Q: What does r²SCAN give for the (100) surface plane of MgO₄S (I-4) (13.1 Å thick film)?
A: The E_vac − E_VBM is 8.6 eV.

Q: What does r2SCAN+rVV10 give for the (001) surface plane of Mn₂Zn₅ (C2/c) (10.2 Å thick film) (remark: not the ground state)?
A: The work function Φ is 3.9 eV.

Task: estimate the HSE06 result for AgCuW (I4mm) (remark: doubtful: it includes the strain energy of another functional's geometry).
Answer: formation enthalpy 0.5 eV atom⁻¹

Q: What does PBEsol give for Fe substituting for Ga in AuGa2Se4 (P-42m) (1 in 8)?
A: The energy of substitution is 1.1 eV.